DFT results

* Pd3Ni5B4 (Cm, monoclinic): GGA-PBEsol (remark: doubtful: the cell and its end members may not have kept one structure) energy of mixing from Pd2B and Ni2B in the Pnnm structure 72.66 meV/atom
* NiPd7B4 (Cm): optB88-vdW (remark: doubtful: it includes the strain energy of another functional's geometry) energy of mixing from Pd2B and Ni2B in the Pnnm structure 32.34 meV/atom